Ta5NbN3 in Cm, #8; DFT-PBE; electronic DOS in a window of about ±0.2 eV centered on the Fermi energy: 0.355 states/eV per atom
B1 InN; vdW-DF-C09 (remark: doubtful); electronic DOS in a window of about ±0.2 eV centered on the Fermi energy: 0.021 states/eV per atom
Co4HfZrSi4 in P4/mmm, +3.6% uniaxial strain along [110]; DFT (LDA); electronic DOS in a window of about ±0.2 eV centered on the Fermi energy: 0.651 states/eV per atom
ZrNb2IrSi4 in Pm, #6; MS2; electronic DOS in a window of about ±0.2 eV centered on the Fermi energy: 0.538 states/eV per atom